{"formula": "sp²-bonded a-BN with one extra Sn atom", "case": "charge q = +1, EF − E_VBM = Eg/2, mean of the per-cell minimum-energy sites", "xc": "r2SCAN+rVV10 on r2SCAN geometries", "remark": "not checked against measurements; the glass is a bond-switching model; the glass settled further in some cells; charge or spin leaves the guest in some cells", "dissolution energy relative to bulk Sn [eV]": 0.72, "dissolution energy with respect to a free Sn atom [eV]": -2.67}
{"formula": "Ru(0001) slab, initially bare, with H surface coverage of 5.3 atoms per square nanometre", "case": "reaction H(g) → H(surface), A = 0.76 nm² per surface cell", "xc": "rev-vdW-DF2//r2SCAN+rVV10", "remark": "r2SCAN+rVV10 missed its lab check", "average reaction energy from zero to this coverage [eV]": -3.03}
{"formula": "Si(111) terminated with one F per outermost Si atom", "case": "etch step (*Si)3SiF + CF2(g) → (*Si)2SiF-CF2-*Si (CF2 inserting into the Si-Si back bond), A = 1.15 nm² per surface cell", "xc": "ωB97M-V//r2SCAN+rVV10", "remark": "r2SCAN+rVV10 missed its lab check on barriers", "reaction barrier with respect to the adsorbed reactant [eV]": 0.45, "energy of the transition state relative to the isolated reactants [eV]": 0.25, "reverse barrier [eV]": 1.29, "maximum energy climb along the reaction path, from any state to a later one [eV]": 0.45}
{"formula": "indium gallium zinc oxide", "sg": "R3m", "case": "vacancy on the O sublattice, orientationally averaged, ordered configuration, Ga1In3-coordinated O site, defect charge +2, scattering by free carriers not included", "xc": "HSE06 (partly with r2SCAN force constants) + T-matrix and Boltzmann transport", "remark": "the same calculation in r2SCAN missed its lab check on dopants that give free carriers; the defect's scattering is probably a little low; the real, disordered material conducts heat much less well; a lower structure may have been missed; this charge state may not be the stable one", "threshold defect concentration (10% decrease in lattice thermal conductivity κ_lat, 300 K) [cm⁻³]": 5.4e+19}
{"formula": "free pair of neutral calcium and palladium atoms", "case": "minimum-energy electronic state among those found", "xc": "scalar-relativistic r2SCAN", "energy of the highest occupied orbital at an internuclear distance of 2 Å [eV]": -3.93}
{"formula": "hexagonal ZnO (P63mc) with Br substituting for 2.78% of the O atoms (1.2×10²¹ cm⁻³)", "case": "periodic charge-neutral doping, pristine r2SCAN lattice constants", "xc": "r²SCAN", "remark": "not checked against measurements", "average relative lattice constant change expected on relaxing the supercell [%]": 0.751, "c-axis strain εc for an unconstrained cell [%]": 0.885, "stress-free strain perpendicular to c [%]": 0.684, "Δa/a per unit doping concentration [Å^3]": 6.39, "calculated bandgap variation arising from impurity-induced lattice strain alone [eV]": -0.036}
{"formula": "bare Au(111)", "case": "ordered monolayer of the phosphonic acid C10H6F17O3P (R-PO(OH)2 → RPO3H* + ½ H2, R = 1H,1H,2H,2H-perfluorodecyl), 3.43 molecules per nm², 1 per cell", "xc": "rev-vdW-DF2", "remark": "without the herringbone reconstruction", "total number of gauche linkages in the tails [per cell]": 0, "mean molecule–substrate bond count [per molecule]": 2, "mean bonding distance between oxygen in the molecule and gold in the surface [Å]": 2.31}
{"formula": "elementary step MoF5* + * → MoF4* + F* on Mo(321)", "xc": "rev-vdW-DF2", "remark": "it probably has a faster way to split", "r(Mo···F) of the scissile bond in the transition structure [Å]": 2.24, "TS imaginary mode frequency with a frozen slab (absolute value) [cm⁻¹]": 39, "net charge on the adsorbate at the saddle point (Bader partitioning) [e]": -1.77, "ZPE(TS) − ZPE(reactant state) [eV]": -0.02}
{"formula": "gaseous GaMe2(CF3)⁻", "case": "doublet, anion of: dimethyl(trifluoromethyl)gallium", "xc": "ωB97X-D3(BJ)", "Hirshfeld charge on Ga [e]": 0.07, "Hirshfeld group charge of each methyl ligand [e]": -0.31, "total Hirshfeld charge of the CF₃ fragment [e]": -0.44, "Hirshfeld atomic spin population of gallium": 0.74, "spin population (Hirshfeld) of each Me ligand": 0.09, "Hirshfeld spin population on the CF3 ligand": 0.08}
{"formula": "0.25 ML O(fcc)/Ir(111)-(2×2)", "case": "C atom (bonded to O and 2 C) of intact adsorbed hexafluoroacetylacetone (enol), adsorbed at a surface density of 0.98 × 10¹⁴ per cm²", "xc": "r2SCAN ΔSCF on r2SCAN+rVV10 geometries", "remark": "its lab check passed, but had no case like this; a bond of the surface opens", "C 1s binding energy (referenced to the Fermi level, calibrated to one measured line) [eV]": 285.43}
{"formula": "α-silicon nitride", "sg": "P31c", "case": "Pd_i", "xc": "DD-RSH-CAM", "closest palladium–nitrogen distance, charge state +2 [Å]": 2.32, "closest palladium–nitrogen distance, charge state +1 [Å]": 2.23, "closest palladium–nitrogen distance, charge state 0 [Å]": 2.32, "closest palladium–silicon distance, charge state -2 [Å]": 2.34, "closest palladium–silicon distance, charge state -4 [Å]": 2.35}
{"formula": "alpha-quartz SiO2", "sg": "P3221", "case": "Hf on Si's site next to interstitial H, net spin 1 μB at charge 0 and 0 μB at charge -1, in a metastable form at charge 0", "xc": "HISS", "remark": "one charge is never the lowest (negative U); one vibration describes it poorly; such values missed their lab check", "Huang–Rhys S of the final charge state 0 after a vertical transition at the geometry of charge state -1": 74, "effective vibrational energy ħΩ of the charge 0 state along the 0/-1 configuration coordinate [meV]": 28, "Huang–Rhys S of the final charge state -1 after a vertical transition at the geometry of charge state 0": 57, "effective vibrational energy ħΩ of the charge -1 state along the 0/-1 configuration coordinate [meV]": 55, "PL FWHM (0 K, electron capture, initial charge 0) [eV]": 0.60, "photoluminescence linewidth at 0 K for recombination of a valence-band hole with the defect in charge state -1 [eV]": 0.68}